Computed values

wurtzite AlN alloyed with Ca and Hf at 16.7% and 16.7% of the cation sites, respectively, stress-free, one quasi-random Al32Ca8Hf8N48 cell, single domain
functional: r2SCAN+rVV10
remark: not checked against measurements
piezoelectric stress constant e33: 1.74 C/m²
piezoelectric stress constant e31: -0.73 C/m²
piezoelectric stress constant e15: -0.32 C/m²
e31,f: -1.63 C/m²

amorphous InGaZnO4 bearing 6.9 OH groups per square nanometer, Si atom (in C2H6Si; bonded to 2 C, and to 2 O of the surface) of the adsorbed product of the step O-H* + O-SiMe2(NMe2)* → (O)2SiMe2* + HNMe2 (earlier: SiMe2(NMe2)2 binds at O-H and loses NMe2 as HNMe2), coverage 0.86 per nm²
functional: r2SCAN ΔSCF on r2SCAN+rVV10 geometries
remark: not checked against measurements; one small patch, and a learned potential made the glass; the surface is metastable, as it has a lower form; the product may have lower forms
Si 2p3/2 XPS peak shift in binding energy, referenced to the Si site bonded to 2 N and 2 C in SiMe2(NMe2)2 gas: -0.38 eV
initial-state part of the Si 2p3/2 shift (relative to Si bonded to 2 N and 2 C in gaseous SiMe2(NMe2)2): 0.35 eV
final-state (screening) part of the Si 2p3/2 shift (relative to Si bonded to 2 N and 2 C in gaseous SiMe2(NMe2)2): -0.73 eV

bare NiAl(110) surface, surface Ni atom (bonded to H, 6 Al and 4 Ni, and to B of the adsorbate; 0.1 Å below the adsorbate-free surface's top heavy atom) beside intact adsorbed BH3, coverage 1.08 per nm²
functional: r2SCAN on r2SCAN+rVV10 geometries
net Bader charge of the nickel atom in the ground state: -1.26 e
Bader charge on Ni in the core-hole state, including the charge of the hole: -0.52 e

amorphous In-Ga-Zn oxide (In:Ga:Zn = 2:1:2), O atom (bonded to 3 In and 1 Zn; 2.83 Å from the defect) at an O vacancy holding two H (charge 0; as two H on metals; the missing O was bonded to 2 In, 1 Ga and 1 Zn; nearest metals Zn at 1.9 Å, In at 2.2 Å, Ga at 2.3 Å, In at 2.6 Å and Zn at 3.1 Å)
functional: r2SCAN meta-GGA
remark: such values missed their lab check; a learned potential made the glass; includes a lasting rearrangement of the glass
¹⁷O quadrupolar coupling constant C_Q: 3.09 MHz
asymmetry parameter of the nuclear quadrupole interaction: 0.40

β-Si3N4(0001) with surface group densities of 6.0 nm⁻² (OH) and 6.0 nm⁻² (NH), reaction [C4H12NSi]* + Ru(tmm)(CO)3 → [C4H12NSi]Ru(tmm)(CO)2* + CO (Ru(tmm)(CO)3 = tricarbonyl(trimethylenemethane)ruthenium) at a full inhibitor layer of bis(dimethylamino)dimethylsilane (bound by SiMe2(NMe2)2 + H* → SiC4H12N* + C2H7N; 2.0 per nm²), 1.50 nm² cell, gas at 10 Pa
functional: transition-state theory on rev-vdW-DF2//r2SCAN+rVV10
remark: not checked against measurements; the slab has a lower form; with estimated vibrations
kB T² d ln k_des/dT for the gaseous product at 250 °C: 0.12 eV
log10 of the first-order rate constant for desorption of the gaseous product in s⁻¹ at 250 °C: 13.0

Σ5 (110)/(7-10)[001] asymmetric tilt grain boundary in bcc Ta
functional: r2SCAN meta-GGA
remark: not checked against measurements
W_sep (perfect crystal, cleaved on the boundary planes): 5.34 J/m²

an isolated pair of neutral Mo and Cs atoms, lowest electronic state found
functional: scalar-relativistic r2SCAN
energy of the next electron configuration found above the lowest at 1.2 Å separation: 0.13 eV
energy of the next electron configuration found above the lowest at 1.3 Å separation: 0.08 eV
energy of the next electron configuration found above the lowest at 1.4 Å separation: 0.52 eV
energy of the next electron configuration found above the lowest at 1.5 Å separation: 0.40 eV
energy of the next electron configuration found above the lowest at 1.6 Å separation: 0.09 eV
energy of the next electron configuration found above the lowest at 1.8 Å separation: 0.30 eV

VN in No. 187, vacancy-mediated migration of aluminum, on V's site, paired with a vacancy of V
functional: optB86b-vdW on r2SCAN geometries
remark: not checked against measurements; a structure wasn't relaxed in its final electronic state
solute–vacancy binding energy (positive = attractive): 0.53 eV